Calculated properties

The reaction N-H* + Mo(NMe2)4 → N-Mo(NMe2)3* + HNMe2 (Mo(NMe2)4 = tetrakis(dimethylamido)molybdenum) on a-Si$_{3}$N$_{4}$ slab terminated by NH$_{2}$ (4.3 nm⁻²) and NH (4.3 nm⁻²) (supercell area of 1.16 nm²) was studied in optB88-vdW//r2SCAN+rVV10 (remark: r2SCAN+rVV10 missed its lab check on barriers; its edge-sharing tetrahedra may be unusually reactive; one patch of a glass that a learned potential made; the slab has a lower form), where its energy of the transition state with respect to the separated reactants equals -0.28 eV. The reaction 1/2 S2(g) → S(surface) on initially unpassivated nickel (100) surface with sulfur adsorbed to an areal density of 4.2 atoms/nm² (cell area 0.96 nm²) was studied in r2SCAN+rVV10 (remark: this method missed its lab check), where its mean ΔE$_{rxn}$ from zero up to this coverage equals -3.77 eV and its mean differential reaction energy over the coverage step from 1.0 per nm² to this coverage equals -3.77 eV. Within HSE06 (partly with r2SCAN force constants) + T-matrix and Boltzmann transport, Co on Ga's site in β-Ga2O3 in C2/m (octahedral Ga site, neutral, 1e20 defects/cm³) (remark: the same calculation in r2SCAN missed its lab check) is found to have an average inverse relaxation time for phonon-defect scattering at 1.5 THz (mass term only) of 0.010 ns⁻¹, an average inverse relaxation time for phonon-defect scattering at 2 THz (mass term only) of 0.038 ns⁻¹, an average inverse relaxation time for phonon-defect scattering at 3 THz (mass term only) of 0.20 ns⁻¹, an average inverse relaxation time for phonon-defect scattering at 4 THz (mass term only) of 1.8 ns⁻¹ and an average inverse relaxation time for phonon-defect scattering at 6 THz (mass term only) of 2.9 ns⁻¹. Within r2SCAN+rVV10, a surface Ga atom (bonded to 4 O, and to N of the adsorbate; 0.8 Å below the adsorbate-free surface's top heavy atom) beside intact adsorbed Ti(NMe2)4 on a-InGaZnO$_{4}$ with OH coverage of 6.9 nm⁻² (coverage = 0.86/nm2) (remark: one small patch, and a learned potential made the glass; the surface is metastable, as it has a lower form) is found to have a d$_{min}$(Ga–O) of 1.86 Å, a maximum bond distance r$_{max}$(Ga–O) of 1.98 Å and a d(Ga–N_ads) of 1.99 Å.